Simulation summary

Calculations on Ag4 Cu1 Rh1 (Pmmm, #47) with PBEsol (remark: without LO-TO splitting) yield a maximum zone-center phonon frequency (no LO-TO splitting) of 206 cm^-1.